DFT results

- initially bare Si0.5Ge0.5(100), with buckled dimers (p(2×2)), after adsorbing 0.8 HCl per nm², removal of one surface atom as SiCl(g), 1.23 nm² cell: rev-vdW-DF2//r2SCAN+rVV10 (remark: not checked against measurements; an upper bound; one random arrangement of the alloy) removal energy (at the easiest site found, with any ligands taken from the surface) 5.01 eV
- Al3Hf in I4/mmm, Al lattice sites left vacant at random, D0₂₂-type, defect concentration 8% on the aluminum sublattice, 6.2 per 100 sites overall, no phonons, direction-averaged: PBEsol + Kubo-Greenwood (remark: not checked against measurements) residual resistivity 109 μΩ cm, residual resistivity per defect concentration 17 μΩ cm per % of sites
- amorphous 1:1:2 indium-gallium-zinc oxide, O atom (bonded to 1 In, 1 Ga and 2 Zn; to 1 In, 1 Ga and 1 Zn without the defect; 3.98 Å from the defect) at interstitial H (charge -1; as a hydroxyl; nearest metals Zn at 2.3 Å, Zn at 2.4 Å, In at 2.5 Å, Zn at 2.8 Å and Zn at 3.1 Å): HSE06 on r2SCAN geometries (remark: such values missed their lab check; a learned potential made the glass; metals trap two of the electrons, and in HSE06 such forms are almost never as stable as charge +1) quadrupole coupling C_Q of ¹⁷O 2.45 MHz
- wurtzite-structure Al0.83Sc0.17N with 2.08% of its cation sites occupied by Lu, σ = 0, single SQS configuration, Al39Sc8LuN48: LDA (remark: the same calculation in r2SCAN+rVV10 missed its lab check) optical permittivity perpendicular to c 4.99, optical permittivity along c 5.22
- P-substituted 4H-SiC (P63mc, 2.08% of Si atoms replaced, dopant density 1.0×10²¹ cm⁻³), neutral dopants periodically arranged on quasi-cubic sites (4 C neighbors, symmetry 3m), undoped lattice constants from r2SCAN, SOC omitted: HSE06 on r2SCAN geometries (remark: this method missed its lab check; another form is close in energy, and other methods may prefer it) calculated change in the band gap (undoped host with as many electrons in jellium) -0.034 eV, optical effective mass (undoped host with as many electrons in jellium) 0.416 m_e, unscreened plasma energy (undoped host with as many electrons in jellium) 1.83 eV
- zirconium sulfocarbide MAX phase in P6_3/mmc, cell and coordinates from the r²SCAN meta-GGA: HSE06 + Boltzmann transport with a constant mean free path (remark: the same calculation in r2SCAN missed its lab check; so anisotropic that a polycrystal's value can lie far from the mean) apparent carrier density from the size of the mean Hall coefficient at 295 K 0.351 ×10²² cm⁻³, Hall mobility at 295 K per nm of mean free path 6.04 cm²/(V s)
- the reaction Ru(acac)3* → Ru(CH3C(O)CC(CH3)O)(acac)2* + H* on Al-terminated RuAl(100) precovered with 1.2 acac per nm², 1.61 nm² cell, acac: acetylacetonate: RPBE//rev-vdW-DF2 (remark: the barrier may be too high, as the path starts above the reactants' lowest state; any barrier to entering the layer is left out) energy of the transition state relative to the gas-phase reactant 2.34 eV
- bare (10-10) surface of wurtzite ZnO, ligand transfer O* + TiF4 → O-TiF3* + F*, which hands F to a top Zn atom (originally bonded to 3 O), lateral cell area of 1.34 nm²: rev-vdW-DF2//r2SCAN+rVV10 (remark: not checked against measurements; the ligand ends on another atom) reaction energy (from the separated reactants to the product) -1.85 eV
- gas-phase reaction ZrCl3(OiPr) → ZrCl3(OH) + propene: ωB97M(2)//PBE0-D3(BJ) (remark: not checked against measurements) activation enthalpy at 298 K (one step) 220.9 kJ/mol
- AlH2(N(CH3)3) adsorbed on the Ni (111) facet: rev-vdW-DF2 shortest bond from adsorbate Al to surface Ni 2.25 Å, shortest bond from adsorbate H to surface Ni 1.58 Å, Al-N bond length within the adsorbate 2.00 Å, C-N bond length within the adsorbate 1.49 Å, Al-H bond length within the adsorbate 1.82 Å
- clean W(110), C atom (bonded to H and 2 C, and to 2 W of the surface; one of 2 alike) of intact adsorbed aniline, at a coverage of 0.88/nm²: r2SCAN+rVV10 bond length C-H 1.09 Å, shortest bond length C-C 1.44 Å, longest bond length C-C 1.46 Å, shortest bond length C-W (to the surface) 2.55 Å, longest bond length C-W (to the surface) 2.57 Å, height above the adsorbate-free surface's top heavy atom 2.2 Å
- gaseous WClBr, name: bromochlorotungsten: ωB97M-V//ωB97X-D3(BJ) (remark: not checked against measurements; a ground state's spin is unsure; the ion may have a lower form) adiabatic electron affinity 1.88 eV, anion vertical detachment energy 2.15 eV
- wurtzite-structure ZnO with 25% of its cation sites occupied by Mg, σ = 0, single SQS configuration, Zn36Mg12O48: HSE06 on r2SCAN+rVV10 geometries (remark: this method missed its lab check) calculated band gap (counting any defect levels) 3.15 eV
- unsupported (101) nanosheet comprising 8 cationic layers of orthorhombic Pca21-Hf0.5Zr0.5O2, polar axis c, Hf and Zr in alternate planes, at -1.5% biaxial strain, with 1 × (OH⁻ added on the positive face and H⁺ added on the negative face) per 36 Å² cell: r2SCAN+rVV10 (remark: not checked against measurements; sensitive to the arrangement of H; the k-mesh can miss a band edge) ionisation energy (polarization's positive face) 6.20 eV, ionisation energy (polarization's negative face) 6.16 eV, electron affinity (polarization's positive face) 1.93 eV, electron affinity (polarization's negative face) 1.89 eV, calculated band gap (counting any surface states) 4.27 eV
- cleavage of the AsH(SiH3)–H bond in gas-phase AsH2(SiH3): ωB97M-V//ωB97X-D3(BJ) (remark: not checked against measurements) bond dissociation energy at 0 K 3.08 eV
- NiSi (nickel monosilicide) in Pnma, (100)-oriented surface, MnP-type structure, axes b < a < c, 15.3 Å slab, relaxed in the 1×1 cell, cut between atomic planes 0.87 Å apart, with Ni outermost on one side and Si on the other, on the side cut with Ni outermost, for the Si atom 1.00 Å below the outermost atom: r²SCAN (remark: r2SCAN probably overstates the clean faces' magnetism) outward displacement from the bulk site 0.52 Å, lateral displacement from the bulk site 0.94 Å, Bader charge 0.46 e, shortest Si-Ni distance 2.298 Å
- decomposition of chemisorbed or physisorbed TiCl2 to surface-bound TiCl and Cl on N/Ti-terminated TiN(100): harmonic transition-state theory on RPBE//rev-vdW-DF2 (remark: the saddle has no imaginary mode on a rigid slab) log10 of the forward rate constant in s⁻¹ (200 °C) -3.6, log10 of the forward rate constant in s⁻¹ (300 °C) -0.7, log10 of the forward rate constant in s⁻¹ (400 °C) 1.3, log10 of the backward rate constant in s⁻¹ (300 °C, per site at unit coverages) 10.2
- reaction AlH(CH3)2Cl* + Ti(CH3)Cl2* → Al(CH3)2Cl* + TiH(CH3)Cl2* on the Al-terminated Al3Ti(110) surface: optB88-vdW//rev-vdW-DF2 (remark: the same calculation in rev-vdW-DF2 missed its lab check; the program warned about an electronic state; only an estimate, as no saddle converged) activation barrier from the separately adsorbed reactants 0.95 eV
- Mo (molybdenum) in Im-3m, step running along [01-1] that results from misorientation towards (111) on the (211) surface, unreconstructed monolayer-high step modeled by a (322) vicinal slab with 9.0 Å terraces, at the Mo site having 13 neighbors within a radius of 3.25 Å: PBEsol outward displacement from the bulk site (normal to the vicinal surface) 0.09 Å, mean change in its bond lengths from the bulk -0.8 %, centre of its occupied d states (relative to the Fermi level) -2.67 eV
- amorphous Ga2O3, Ga atom (bonded to 4 O at 1.78 to 1.88 Å), defect-free, quenched sample 2: r²SCAN (remark: such values missed their lab check; a learned potential made the glass) quadrupole coupling C_Q of ⁷¹Ga 22.3 MHz, field-gradient asymmetry η 0.27
- α-aluminium oxide, C at the Al position (C(Al)), charge 0, spin 1/2, about C3 symmetry, nucleus: Al with 6 O at 1.83 to 2.12 Å, 3.17 Å from the atom with the most spin, mean of 3 alike: PBEsol on HSE06 geometries (remark: the isotropic part lacks core polarization) isotropic ²⁷Al hyperfine coupling a 19.6 MHz, axial ²⁷Al hyperfine coupling b (A∥ = a + 2b) 1.62 MHz
- Al-terminated L10 TiAl(110) with a flat, clean surface, 1×1 surface unit cell: PBEsol + Boltzmann transport (remark: the same calculation in r2SCAN missed its lab check on pure metals) diffuseness 1 - p of electron scattering (share of drift momentum lost, 0 if specular) 0.065, added resistivity times thickness per surface of a thick film (averaged over current directions) 1.06 μΩ cm nm, added resistivity times thickness per surface of a thick film (current along [1-10]) 1.41 μΩ cm nm, added resistivity times thickness per surface of a thick film (current along [001]) 0.70 μΩ cm nm, diffuseness 1 - p of electron scattering (share of drift momentum lost, 0 if specular) (before relaxation) 0.083, added resistivity times thickness per surface of a thick film (if it were fully diffuse) 16.17 μΩ cm nm
- GaAs:Zn (F-43m, [Zn] = 1.4×10²¹ cm⁻³, 6.25% of the Ga sublattice), periodic charge-neutral doping, pristine r2SCAN lattice constants, SOC not included: r²SCAN (remark: not checked against measurements) band velocity relative to the undoped band's (corrected for the array's band folding, at the Fermi surface) 0.99, spectral weight kept by the unfolded band (at the Fermi surface) 89 %, share of the band on Zn (at the Fermi surface) 4.2 %, share of the band on the replaced atom before doping (at the Fermi surface) 1.8 %
- gas-phase DI channel e⁻ + MoClBr4 → 2e⁻ + MoBr4⁺ + Cl: B2GP-PLYP-D3(BJ)//ωB97X-D3(BJ) (remark: not checked against measurements) thermochemical threshold energy at 0 K 10.15 eV
- gas-phase dissociative electron attachment e⁻ + SiEtCl → SiEt⁻ + Cl: ωB97M-V//ωB97X-D3(BJ) (remark: not checked against measurements) thermochemical threshold energy at 0 K 3.88 eV
- stepwise complex formation reaction [AlF(H2O)5]²⁺ + F⁻ ⇌ [AlF2(H2O)4]⁺ + H2O in aqueous medium: ωB97M-V/SMD//B3LYP-D4 with no outer waters (remark: this method missed its lab check; the method's mean absolute error on like measurements is 8.1 log units) log10 of the binding constant at 25 °C 23.8, standard Gibbs energy of reaction at 25 °C -135.7 kJ/mol
- CH3CH* → CH3* + CH* on Cu(111): optB88-vdW//rev-vdW-DF2 (remark: the same calculation in rev-vdW-DF2 missed its lab check) activation barrier from the adsorbed reactant 1.32 eV
- Co adatom on freestanding h-BN (monolayer) with a Stone-Wales bond-rotation defect, adatom arriving from the upper side, at its relaxed position: r2SCAN+rVV10 (remark: the atom heals the defect) Bader charge of Co 0.06 e, Hirshfeld moment of Co 2.88 μB, net spin moment 3 μB, shortest Co-N distance 2.12 Å
- AlN (aluminium nitride), P at the Al position (P(Al)), charge +1, spin 1/2, about Cs symmetry, nucleus: Al with 4 N at 1.88 to 1.90 Å, 5.18 Å from the atom with the most spin, mean of 2 alike: r2SCAN on HSE06 geometries (remark: this charge is never the stable one; the isotropic part lacks core polarization) isotropic ²⁷Al hyperfine coupling a 13.4 MHz, axial ²⁷Al hyperfine coupling b (A∥ = a + 2b) 0.58 MHz
- In-Ga-O in the amorphous phase (In:Ga at. ratio 1:1), O atom (bonded to 1 In and 2 Ga; 3.75 Å from the defect) at an O vacancy holding one H (charge +1; as H on metal; the missing O was bonded to 2 In and 1 Ga; nearest metals In at 1.8 Å, In at 2.0 Å, Ga at 2.8 Å, In at 3.6 Å and Ga at 3.7 Å): HSE06 on r2SCAN geometries (remark: such values missed their lab check; a learned potential made the glass; includes a lasting rearrangement of the glass) quadrupole coupling C_Q of ¹⁷O 3.94 MHz
- ZnInGaO4 (IGZO) in R3m, Li at the Zn position (Li(Zn)), ordered cell, defect charge -1: r²SCAN on-site force constant of Li (in any direction) 4.2 eV/Å²
- In-Ga-O in the amorphous phase (In:Ga at. ratio 1:2), Ga atom (bonded to 5 O; 3.69 Å from the defect) at an O vacancy holding one H (charge +1; as H on metal; the missing O was bonded to 1 In and 2 Ga; nearest metals Ga at 1.9 Å, Ga at 2.0 Å, In at 2.3 Å, In at 3.3 Å and Ga at 3.5 Å): r²SCAN (remark: not checked against measurements; a learned potential made the glass; without the cell's charged background, about 0.2 eV higher per unit of positive charge; with the core hole its sign may differ) initial-state Ga 1s binding-energy shift (relative to its element's mean in the defect-free film) 0.10 eV, initial-state Ga 1s binding-energy shift (relative to the same atom without the defect) 0.10 eV